Calculated properties

[r2SCAN+rVV10] single Al atom adsorbed at the B step edge (triangular microfacet) of Mg(0001) (remark: this method missed its lab check on metal adatoms; one such structure, met by chance): adsorption energy from the free atom, once it has entered or rearranged the surface = -3.410 eV
[optB86b-vdW on r2SCAN geometries] zirconium disilicide (space group #63), Ta-for-Zr substitution (Ta_Zr), chemical potentials bounded by the elemental phases or spontaneous vacancy formation, competing compounds not considered (remark: not checked against measurements): Ta impurity formation energy in the Zr-rich limit, referenced to bulk Ta = 1.35 eV, Ta impurity formation energy in the Si-rich limit, referenced to bulk Ta = -0.66 eV
[rev-vdW-DF2] IrCl(CO)3* + O* → IrCl(CO)2* + CO2* on Ir(111) (7.8 O/nm² precoverage), slab area 1.03 × 10⁻¹⁴ cm² per cell (remark: the barrier may be too high, as the path starts above the reactants' lowest state; the layer rearranges into a higher form than its reference, and a lower one may exist; the barrier may be too low, as DFT didn't follow the whole path; a lower path may have been missed; DFT didn't follow the whole path): transition-state Ir–C bond length for the bond being broken = 1.99 Å, transition-state C–O distance for the bond being formed = 1.77 Å, TS imaginary mode frequency with a frozen slab (absolute value) = 331 1/cm, total net Bader charge of the adsorbed species in the TS geometry = -0.48 e, ΔZPE‡ (forward) = -0.03 eV
[PBEsol on HSE06 geometries] hexagonal La2O3 (space group P-3m1), Sb on La's site, charge -1, spin 1/2, about Cs symmetry, nucleus: La with 7 O at 2.34 to 2.77 Å, 4.03 Å from the atom with the most spin, mean of 2 alike (remark: this charge is never the stable one): net unpaired spin inside the atomic Voronoi polyhedron = 0.010 electrons
[rev-vdW-DF2] Al(C2H5)2Cl adsorbate on the Al/Ru-terminated RuAl(110) facet (remark: some starts fell apart, so it may be short-lived): ΔE_ZPE upon adsorption = -0.04 eV, Bader net charge Q_ads = 0.12 e, ΔWF on adsorption, 1.01 nm² per adsorbate = -0.52 eV, highest adsorbate normal-mode frequency (harmonic approximation) = 3018 1/cm
[HSE06 on r2SCAN geometries] amorphous GaZnO_x (Ga/Zn = 1/2), Zn atom (bonded to 5 O; 3.80 Å from the defect) at interstitial H (charge -1; as H on metal; nearest metals Zn at 1.6 Å, Zn at 2.0 Å, Zn at 2.4 Å, Ga at 2.5 Å and Ga at 2.9 Å) (remark: such values missed their lab check; a learned potential made the glass; usually not the lowest form at this charge; includes a lasting rearrangement of the glass): C_Q (e²qQ/h) of ⁶⁷Zn = -9.2 MHz
[PBEsol ΔSCF on r2SCAN geometries] metal-insulator-metal stack of monoclinic (010) ZrO2 with (001) TiN electrodes and an additional oxygen dose of 5.5 × 10¹⁴ atoms/cm², Ti atom (bonded to 3 O at 1.91 to 2.14 Å and 4 N at 2.07 to 2.58 Å; bonded to the added O; 0.4 Å outside the electrode's outer plane) at O on N's site (in the electrode's outer plane) in a stack (remark: atoms' shifts narrowly missed their lab check; one small model of the interface): ΔE_B(Ti 2p) relative to the same atom in the defect-free system = 0.09 eV, Ti 2p core-level shift in the initial-state approximation, with respect to the same atom in the absence of the defect = 0.31 eV, final-state relaxation contribution to the Ti 2p BE shift vs. the same atom with no defect = -0.22 eV
[HSE06 hybrid DFT] monoclinic HfO2 (space group P21/c), Ba on Hf's site next to Ta on Hf's site, charge -2, spin 1/2, about C1 symmetry, nucleus: Ta with 7 O at 1.94 to 2.35 Å, part of the defect and with the most spin (remark: transition-metal guests' couplings missed their lab check; much of the isotropic part may be the PAW potential's error; the PAW potential made test molecules' isotropic parts too large; the orbital term is left out, and may be large; the isotropic part lacks core polarization; in a test radical the isotropic part was over 25% off the all-electron value): ¹⁸¹Ta isotropic hyperfine constant a = -451 MHz
[optB88-vdW//rev-vdW-DF2] reaction Al(dmap)Cl* → AlCl* + dmap* on Al/Cu-terminated θ-CuAl2(101), dmap: 1-dimethylamino-2-propoxide (remark: this method puts whole depositions too far uphill): energy change of the surface reaction, each species adsorbed on its own = 0.66 eV
[r2SCAN meta-GGA] zinc blende AlN with Mg on 12.5% of the cation sites and compensating vacancies on 4.17% of the N sites, stress-free, one quasi-random Al42Mg6N46 cell (remark: not checked against measurements): total energy relative to the wurtzite structure = 79.8 meV per formula unit
[RPBE//rev-vdW-DF2] SiH3CH3* → CH3* + SiH3* step on a mixed Co/Si-terminated CoSi(100) slab carrying 8.5 co-adsorbed Cl per nm², slab area 1.17 × 10⁻¹⁴ cm² per cell (remark: the saddle has no imaginary mode on a rigid slab; the layer rearranges into a higher form than its reference, and a lower one may exist): apparent activation energy relative to the gas-phase reactant = 4.12 eV
[r2SCAN+rVV10] acetylacetone (enol) adsorbed on hydroxylated monoclinic ZrO2(001), with 7.5 bridging OH per nm², coverage 0.93 per nm², reacted: split into C5H7O2 (on Zr) and H (on O), 1 O-H bond opened (remark: not checked against measurements; other products may be lower): ΔE_ads, reactive, from the gas phase (exothermic < 0) = -1.31 eV
[ωB97X-D3(BJ)] gas-phase ligand exchange Hf(N(CH3)2)3Cp + AlH3 → HfH(N(CH3)2)2Cp + AlH2(N(CH3)2): Δ_rS(298 K, 1 bar) = 15.9 J/(mol K), ZPE correction to ΔH_rxn = 6.9 kJ mol⁻¹
[r2SCAN meta-GGA] C1 N1 Ti2 (space group #141), vacancy-mediated Mn diffusion, ordered-alloy cell, substitutional defect at Ti as a complex with a Ti monovacancy: net Bader charge of the Mn atom in the transition state = 1.17 e, Mn magnetic moment at the saddle point = 2.68 μ_B, transition-state relaxation volume = 3.9 Å³, minimum Mn-N distance at the transition state = 1.98 Å, minimum Mn-C distance at the transition state = 2.02 Å, minimum Mn-Ti distance at the transition state = 2.47 Å
[LAK on r2SCAN geometries] amorphous indium gallium zinc oxide with an atomic ratio of In:Ga:Zn = 5:1:6, O atom (bonded to 1 In and 3 Zn at 1.96 to 2.16 Å), quenched, defect-free, sample ID 7 (remark: such values missed their lab check; a learned potential made the glass): ¹⁷O QCC (C_Q) = -2.11 MHz
[HSE06 hybrid DFT] ordered Ga0.75Al0.25P (space group #215), Ni-for-Al substitution (Ni_Al), alloy with ordered site occupancies: d_NN(Ni–P) at q = 0 = 2.28 Å, Ni off-site displacement, q = 0 = 0.01 Å, d_NN(Ni–P) at q = -1 = 2.30 Å, Ni off-site displacement, q = -1 = 0.13 Å, d_NN(Ni–P) at q = -2 = 2.27 Å, Ni off-site displacement, q = -2 = 0.02 Å
[r2SCAN+rVV10] a-InGaZnO4, reaction Ga-O + NH3 → Ga-NH2 + H-O of one molecule with one Ga-O bond, at a representative 1.84 Å Ga–O bond, with the attacked Ga coordinated by 4 O, and the leaving O by 2 Ga and 1 Zn at 115° and 122° to that bond (remark: barely checked against measurements; a learned potential made the glass; other bonds change too; probably about 0.2 eV too low, to judge by coupled cluster on molecules; the search is unsure in glasses with a metal; the attacked bond doesn't fully break; includes a lasting rearrangement of the glass): reaction barrier measured from the free molecule and the empty glass = 1.94 eV
[LAK on r2SCAN geometries] amorphous indium gallium zinc oxide with an atomic ratio of In:Ga:Zn = 2:3:1, Zn atom (bonded to 4 O at 1.86 to 2.08 Å), quenched, defect-free, sample ID 3 (remark: such values missed their lab check; a learned potential made the glass; the sign means little, as η is near 1): C_Q (e²qQ/h) of ⁶⁷Zn = -23.5 MHz
[LAK on r2SCAN geometries] amorphous In-Ga oxide (In:Ga = 1:1), In atom (neighbours O at 2.10, 2.13, 2.14, 2.15 and 2.25 Å; nearest metal In at 3.17 Å; 7.23 Å from the defect) at an O vacancy holding one H (charge 0; as H on metal; the missing O was bonded to 2 In and 1 Ga; nearest metals Ga at 2.0 Å, In at 2.0 Å, In at 2.1 Å, In at 3.7 Å and Ga at 3.7 Å) (remark: a learned potential made the glass; it may ionize in a larger cell; this form is never the stable one in HSE06): s-orbital spin population in the atom's PAW sphere = 0.003 electrons, p-projected spin density integrated over the atomic PAW sphere = 0.000 electrons, n_d↑ − n_d↓ in the atom's PAW sphere = 0.000 electrons
[LAK with a full core hole on r2SCAN geometries] amorphous indium gallium zinc oxide with an atomic ratio of In:Ga:Zn = 3:2:1, O atom (neighbours Ga at 1.94 Å (which has 5 O), Ga at 2.08 Å (6 O), In at 2.14 Å (6 O), In at 2.29 Å (6 O)), melt-quench model no. 5, without defects, 1 eV smearing, energy calibration from the experimental ZnO peak position (remark: not checked against measurements; a learned potential made the glass): O K-edge XANES peak height (absolute cross section, peak 1 of 3) = 1.07 Mb, O K-edge absorption cross section at the 2nd of 3 peaks = 0.90 Mb, O K-edge absorption cross section at the 3rd of 3 peaks = 0.95 Mb
[PBEsol ΔSCF on r2SCAN+rVV10 geometries] bare AlN(10-10), N atom (in C2H6N; bonded to 2 C, and to 2 Al of the surface) of reacted Ta(NMe2)5 (split into C8H24N4Ta (on Al and N) and C2H6N (on Al)), coverage 0.59 per nm² (remark: its lab check passed, but had no case like this; other products may be lower): N 1s binding energy (referenced to the vacuum level of the adsorbate-free surface, calibrated to one measured line) = 403.24 eV, N 1s chemical shift referenced to the substrate's own N 1s line = 1.89 eV
[HSE06 hybrid DFT] zinc-blende Si0.5Ge0.5, Nb-for-Si substitution (Nb_Si), an ordered alloy, charge -1, spin 1, about Td symmetry, nucleus: Si with 4 Ge at 2.40 Å, 6.79 Å from the atom with the most spin, mean of 12 alike, the lower in isotropic coupling's size of 2 such (remark: the isotropic part lacks core polarization): weakest principal silicon-29 hyperfine coupling = -0.55 MHz, intermediate-magnitude principal value of the ²⁹Si hyperfine tensor = -0.55 MHz, ²⁹Si HF tensor principal value A_ii (largest in magnitude) = -0.67 MHz
[RPBE on rescaled r2SCAN geometries] tantalum arsenide (space group #109), freestanding nanowire (growth direction [110], diameter 1.62 nm), 58 atoms per unit cell, composition Ta29As29 (remark: partly reconstructed from the ideal cut; a lower structure may have been missed): density of states at the Fermi level = 0.467 states/(eV atom)
[DD-PBE0] interstitial hydrogen in amorphous indium germanium oxide (In:Ge = 5:1), N = 155 atoms, sample 6 (remark: a learned potential made the glass; not checked against measurements): energy below the CB edge at which the formation energies of the most stable +1 site and the most stable -1 site cross (hydride only for charge -1) = -0.93 eV, energy separation E_C − E_T for the +1/-1 transition between the lowest-energy sites of the two charge states = -0.75 eV
[r2SCAN meta-GGA] amorphous In-Zn oxide (In:Zn = 1:1), Zn atom (bonded to 5 O; to 4 O without the defect; 3.13 Å from the defect) at an O vacancy (charge 0; the missing O was bonded to 2 In and 2 Zn; nearest metals In at 1.4 Å, Zn at 1.7 Å, In at 2.6 Å, Zn at 2.7 Å and Zn at 3.0 Å) (remark: such values missed their lab check; a learned potential made the glass; it may ionize in a larger cell): C_Q (e²qQ/h) of ⁶⁷Zn = -21.0 MHz, quadrupole asymmetry parameter η = 0.10
[optB88-vdW//rev-vdW-DF2] reaction Hf(CH3O)(MeCp)2N* → Hf(MeCp)2N* + CH3O* on Hf/N-terminated HfN(100) (remark: this method puts whole depositions too far uphill; an adsorbate's ring lies on the surface, and has nearly left its metal): energy change of the surface reaction, each species adsorbed on its own = 0.17 eV
[DFT (PBEsol)] W (space group Im-3m), Ta on W's site next to a vacancy of W, in the lowest form on its migration path (remark: this method missed its lab check): Ω_rel = -3.9 Å³
[r2SCAN meta-GGA] copper (space group #225), Mn_Cu–F_Cu defect pair, 108-site supercell, 4.59 Å apart on lattice sites 4.37 Å apart, no shared host neighbours (remark: this method missed its lab check on indium's pairs in Cu and Ag): binding energy E_b (positive values indicate an attractive interaction) = 0.015 eV
[binary-encounter-Bethe (BEB) theory on G0W0 levels//ωB97X-D3(BJ)] gaseous InCp, name: (cyclopentadienyl)indium (remark: not checked against measurements): total ionization cross section at an incident electron energy of 10 eV = 0.828 Å², total ionization cross section at an incident electron energy of 12 eV = 2.06 Å², total ionization cross section at an incident electron energy of 15 eV = 4.13 Å², total ionization cross section at an incident electron energy of 20 eV = 7.60 Å², total ionization cross section at an incident electron energy of 30 eV = 12.5 Å², total ionization cross section at an incident electron energy of 50 eV = 16.3 Å²
[r2SCAN ΔSCF] germanium, Si–Si complex (Si_Ge–Si_Ge), at the measured lattice, charge 0, atom: Ge with 1 Si at 2.41 Å and 3 Ge at 2.45 to 2.46 Å, 2.4 Å from the defect (remark: such values missed their lab check; one k-point can split like atoms by about 0.3 eV): binding-energy shift of the Ge 2p photoemission peak from its position in the defect-free material = 0.01 eV, initial-state component of the germanium 2p XPS chemical shift, referenced to the defect-free host = 0.00 eV, final-state term of the Ge 2p CLS (referenced to the defect-free bulk) = 0.01 eV
[r2SCAN meta-GGA] heavily tellurium-doped GaAlAs2 (P-4m2) with 6.25% arsenic-site substitution (1.4×10²¹ cm⁻³), ordered alloy, periodically repeated neutral dopants, lattice constants fixed at the undoped r2SCAN values, no SOC (remark: the same calculation in HSE06 missed its lab check): computed band gap change of the undoped host at the same electron concentration in a jellium background = -0.006 eV
[HISS] cadmium telluride, Ru-for-Cd substitution (Ru_Cd), overall spin moment 3 μB when the defect charge is +1, 4 μB when it is 0, metastable arrangement when it is +1 (remark: a lower electronic state was found; one charge would lose its carrier to a band; such values missed their lab check): ħΩ (charge +1, +1/0 configuration coordinate) = 7 meV, lattice relaxation energy in charge state 0, starting from the relaxed structure of charge state +1 = 0.26 eV, Huang-Rhys parameter for charge state 0, from the relaxed geometry of charge state +1 = 25, ħΩ (charge 0, +1/0 configuration coordinate) = 9 meV, emission linewidth at 0 K for electron capture by the +1 charge state = 0.14 eV